Simulation summary

Crystal, Space group, System, Theory, Result
SnMoSSe₃, -, two-dimensional structure, PBE, mean nearest-neighbour distance 2.530 angstrom; thickness d from the bottommost to the topmost atom 3.138 angstrom; unit cell dimension a 3.574 angstrom; b-axis lattice constant 6.823 angstrom; mean bond length between the Mo site and its 6 nearest neighbours 2.531 angstrom
ordered PbZr₀.₅Ti₀.₅O₃, P4/mmm, started as P4/mmm, PBE, average volume per atom 14 Å³ per atom